Be2MgS3 (Cc), (010) slab, 10.9 Å thin film / DFT (PBEsol) / ionization potential 6.1 eV
K2Sb2STe2Se (P1) / DFT (LDA) / calculated band gap 1.0 eV
D0c AlPt3, nickel-on-aluminum substitution, 1 in every 8 substituted / rVV10 / density of states within about 0.4 eV of the Fermi level 0.794 states/eV per atom / net spin moment of the cell 0.000 μB / largest spin moment on one atom 0.000 μB
SiSn (C2), bismuth-on-tin substitution (site 3 of 5), 1 in every 15 substituted / DFT (r2SCAN) (remark: doubtful) / substitution energy 0.9 eV
RhNbSi (Pnma), neutral rhodium-site vacancy, 24-atom host supercell / DFT (r2SCAN) / mean outward shift of the defect site's first shell of neighbours -0.103 Å / largest shift of a host atom 0.132 Å
ZnK2Te2 (C2/c), neutral antisite tellurium on the zinc sublattice, 30 atoms per supercell, pure elements as reference / SevenNet-l3i5 (machine-learned potential) / defect formation energy 1.8 eV
LaIrSbO (P4/nmm) / DFT (PBEsol) / lowest optical phonon at the zone centre (negative if imaginary) 63.28 cm⁻¹
Al6N4PSb (Cm), neutral aluminum-site vacancy (site 2 of 6), 24-atom host supercell / r2SCAN+SOC / density of states within about 0.4 eV of the Fermi level 0.198 states/eV per atom
CdCu2GeS3Te (Cm), (010) slab, 7.9 Å thin film / HISS+SOC / calculated smallest direct gap 2.817 eV
15R-silicon carbide (R3m), sulfur-on-carbon substitution (site 2 of 5), 1 in every 35 substituted / r2SCAN+D4 / calculated widest gap near the Fermi level 2.327 eV / calculated gap between filled and empty levels 0.000 eV [lab value: undoped SiC (15R, R3m): band gap 3.05 eV (indirect, exciton gap)]
TaAu4 (I4/mmm), (110) surface, 8.2 Å film / r2SCAN+D3(BJ) / calculated band gap 0.0 eV
Sn7In2 (P-31m), (0001) slab, 8.6 Å thin film / hybrid DFT (HSE06) / density of states within about 0.2 eV of the Fermi level 0.415 states/eV per atom